Relaxed structures from a DFT study of the etch step (*Ge)2(*GeF)GeF + NH3(g) → (*Ge)2(*GeF)Ge(NH2) + HF(g) (NH3 replacing F) on Ge(100)-(2×1), with one F on each dimer atom

They can include metastable forms, forms that only their symmetry keeps from distorting, and reference structures, such as a clean host or a free molecule. Many lattices were held, and may come from another functional. Learned potentials proposed many of the starting structures, and made any amorphous part.

A slab (7 F, 56 Ge, 18 H and 1 N atoms), relaxed in r2SCAN+rVV10 with the first 32 atoms held:
82
Lattice="11.3135 0 0 0 11.3135 0 0 0 27.5" pbc="T T F"
H 3.677 0.848 6.007
H 9.331 0.846 6
H 4.808 1.98 6.007
H 10.467 1.982 6
H 0.846 3.674 6
H 6.505 3.677 6.007
H 1.982 4.811 6
H 7.637 4.808 6.007
H 3.674 6.503 6
H 9.334 6.505 6.007
H 4.811 7.639 6
H 10.465 7.637 6.007
H 0.848 9.334 6.007
H 6.503 9.331 6
H 1.98 10.465 6.007
H 7.639 10.467 6
Ge 2.828 0 6.937
Ge 8.485 0 6.937
Ge 0 2.828 6.937
Ge 5.657 2.828 6.937
Ge 2.828 5.657 6.937
Ge 8.485 5.657 6.937
Ge 0 8.485 6.937
Ge 5.657 8.485 6.937
Ge 1.414 1.414 8.352
Ge 7.071 1.414 8.352
Ge 4.243 4.243 8.352
Ge 9.899 4.243 8.352
Ge 1.414 7.071 8.352
Ge 7.071 7.071 8.352
Ge 4.243 9.899 8.352
Ge 9.899 9.899 8.352
Ge 11.296 0.017 9.766
Ge 2.81 2.846 9.767
Ge 8.507 2.806 9.761
Ge 0.017 5.64 9.763
Ge 5.638 5.677 9.762
Ge 2.842 8.47 9.768
Ge 8.468 8.503 9.767
Ge 5.674 11.296 9.763
Ge 4.243 1.413 11.114
Ge 7.073 4.238 11.1
Ge 9.899 7.07 11.115
Ge 1.409 9.901 11.123
Ge 1.41 4.245 11.248
Ge 4.241 7.075 11.243
Ge 7.07 9.903 11.25
Ge 9.901 1.412 11.251
Ge 2.829 0.002 12.508
Ge 5.667 2.825 12.487
Ge 8.49 5.642 12.486
Ge 11.307 8.485 12.511
Ge 8.483 0.006 12.71
Ge 11.309 2.831 12.707
Ge 2.829 5.659 12.697
Ge 5.658 8.485 12.698
Ge 1.462 1.369 14.049
Ge 7.033 1.49 14.046
Ge 4.317 4.201 14.007
Ge 9.826 4.28 14.047
Ge 7.114 6.993 14.004
Ge 1.369 7.122 14.043
Ge 4.196 9.947 14.044
Ge 9.944 9.852 14.055
Ge 5.142 0.531 15.258
Ge 3.368 2.325 15.25
Ge 7.899 3.415 15.293
Ge 6.098 5.216 15.328
Ge 10.787 6.171 15.256
Ge 8.989 7.942 15.25
Ge 2.311 9.006 15.288
Ge 0.526 10.79 15.284
F 5.559 0.116 16.901
F 3.031 2.826 16.894
F 8.348 2.959 16.92
F 11.2 5.749 16.897
N 5.451 5.868 16.904
F 8.479 8.276 16.892
F 2.72 8.597 16.932
F 0.094 11.225 16.916
H 4.964 5.191 17.482
H 6.125 6.375 17.469

A slab (7 F, 56 Ge, 18 H and 1 N atoms), relaxed in r2SCAN+rVV10 with the first 32 atoms held:
82
Lattice="11.3135 0 0 0 11.3135 0 0 0 27.5" pbc="T T F"
H 3.677 0.849 6.007
H 9.331 0.846 6
H 4.808 1.98 6.007
H 10.467 1.982 6
H 0.846 3.674 6
H 6.505 3.677 6.007
H 1.982 4.811 6
H 7.637 4.808 6.007
H 3.674 6.503 6
H 9.334 6.505 6.007
H 4.811 7.639 6
H 10.465 7.637 6.007
H 0.849 9.334 6.007
H 6.503 9.331 6
H 1.98 10.465 6.007
H 7.639 10.467 6
Ge 2.828 0 6.937
Ge 8.485 0 6.937
Ge 0 2.828 6.937
Ge 5.657 2.828 6.937
Ge 2.828 5.657 6.937
Ge 8.485 5.657 6.937
Ge 0 8.485 6.937
Ge 5.657 8.485 6.937
Ge 1.414 1.414 8.352
Ge 7.071 1.414 8.352
Ge 4.243 4.243 8.352
Ge 9.899 4.243 8.352
Ge 1.414 7.071 8.352
Ge 7.071 7.071 8.352
Ge 4.243 9.899 8.352
Ge 9.899 9.899 8.352
Ge 11.295 0.02 9.76
Ge 2.811 2.845 9.763
Ge 8.501 2.813 9.764
Ge 0.019 5.637 9.762
Ge 5.639 5.675 9.762
Ge 2.846 8.469 9.763
Ge 8.468 8.503 9.763
Ge 5.676 11.294 9.764
Ge 4.247 1.419 11.11
Ge 7.07 4.243 11.111
Ge 9.899 7.069 11.107
Ge 1.413 9.903 11.106
Ge 9.899 1.415 11.243
Ge 1.415 4.24 11.245
Ge 4.239 7.068 11.242
Ge 7.075 9.898 11.246
Ge 2.826 0.007 12.488
Ge 5.652 2.838 12.497
Ge 8.487 5.657 12.493
Ge 11.312 8.487 12.485
Ge 8.489 0.003 12.699
Ge 11.311 2.827 12.7
Ge 2.835 5.645 12.697
Ge 5.664 8.476 12.693
Ge 1.467 1.363 14.038
Ge 7.021 1.474 14.025
Ge 4.327 4.22 14.048
Ge 9.845 4.293 14.036
Ge 7.112 6.997 14.032
Ge 1.36 7.117 14.011
Ge 9.953 9.845 14.029
Ge 4.197 9.953 14.011
Ge 5.132 0.526 15.249
Ge 3.361 2.322 15.248
Ge 2.32 8.994 15.242
Ge 7.937 3.375 15.255
Ge 10.79 6.185 15.262
Ge 8.995 7.963 15.258
Ge 0.53 10.782 15.267
Ge 6.187 5.173 15.368
F 2.821 8.5 16.844
F 5.559 0.087 16.883
F 2.98 2.759 16.898
F 8.343 2.932 16.896
F 11.255 5.761 16.887
F 8.57 8.429 16.883
F 0.105 11.208 16.902
N 6.036 5.661 17.119
H 5.418 6.444 17.303
H 5.819 4.902 17.756
